{"compound": "diffusion of the Ni self-interstitial along the Σ3 (111)[1-10] symmetric tilt grain boundary in fluorite NiSi2", "method": "RPBE", "remark": "not checked against measurements", "segregation energy of the defect from the NiSi₂ lattice interior (negative = trapped at the boundary) [eV]": -1.38}
{"compound": "cubic molybdenum (Mo)", "space_group": "Im-3m, no. 229", "system": "atomic N adsorbate on the (110)-oriented surface, surface: vicinal (5 4 -1) (no reconstruction), step-edge direction: [1-11], terrace width: 11.5 Å, coverage: 1 N per 8.1 Å of step, adsorption site: step, coordination: 2 Mo (step edge) + 1 Mo (terrace)", "method": "PBEsol", "remark": "converged only to about 0.04 eV", "work function minus that of the bare surface [eV]": 0.18}